Computed values

- Cs2RbBi2Br9 in P321: r2SCAN+rVV10 shifted to the HSE06 gap long-wavelength limit of the optical refractive index n$_{∞}$ 2.05, clamped-ion dielectric permittivity ε(∞) 4.21, n at 589 nm 2.18, birefringence Δn at long wavelengths 0.000, Δn(589 nm) 0.006, Abbe value 11
- monoclinic Cs$_{2}$SiB$_{4}$O$_{9}$ in C2: r2SCAN shifted to the HSE06 gap n (E ∥ b, λ = 589 nm) 1.58, index of refraction at 61° to the a-axis for a wavelength of 589 nm 1.58, refractive index at 589 nm at 17° to the c axis 1.60
- monoclinic CaY$_{5}$Bi$_{6}$ in C2/m: r2SCAN+rVV10 EFG tensor eigenvalue V$_{zz}$ for Ca 0.02 ×10²¹ V/m²
- rhombohedral TlScSe$_{2}$ in R$\bar{3}$m: r2SCAN+rVV10 calculated volume deformation potential of the minimum direct band gap 2.39 eV, modulus of hydrostatic compression 50.8 GPa